SnHPO4 (tin(II) hydrogen phosphate) (P21/c, monoclinic), H vacancy (V_{H}), assuming phase equilibrium with the bulk decomposition products; r2SCAN+rVV10 with HSE06 band edges (remark: further charges may be stable); formation energy (E_F = E_g/2): 0.32 eV
Cd2SnGeP4 (I-4, tetragonal), substitutional O impurity at the P site (O_{P}), under the most favorable growth conditions for the defect; r2SCAN with HSE06 band edges (remark: further charges may be stable); formation energy (E_F = E_g/2): 1.76 eV
MgSiAsP (Cc, monoclinic), Si on the Mg site (Si_{Mg}), under the most favorable growth conditions for the defect; r2SCAN with HSE06 band edges; formation energy (E_F = E_g/2): 1.30 eV
CdZnS2 (Pna21, orthorhombic), S self-interstitial (S_{i}), under the most favorable growth conditions for the defect; r2SCAN with HSE06 band edges; formation energy (E_F = E_g/2): 1.78 eV
NdB3O6 (C2/c), interstitial O, in the growth that favours it most; r2SCAN with HSE06 band edges (remark: further charges may be stable); formation energy (E_F = E_g/2): -0.40 eV
perovskite CaZrS3 (Pnma), F on S's site, site 4c at 0.46 0.25 0.63, in the growth that favours it most; r2SCAN with HSE06 band edges; formation energy (E_F = E_g/2): 0.23 eV
NaCdAs (Pnma, orthorhombic), As self-interstitial (As_{i}), under the most favorable growth conditions for the defect; r2SCAN with HSE06 band edges (remark: further charges may be stable); formation energy (E_F = E_g/2): 2.00 eV
Ba2LaSbO6 (R-3, rhombohedral), substitutional K impurity at the Ba site (K_{Ba}), under the most favorable growth conditions for the defect; r2SCAN with HSE06 band edges; formation energy (E_F = E_g/2): -0.90 eV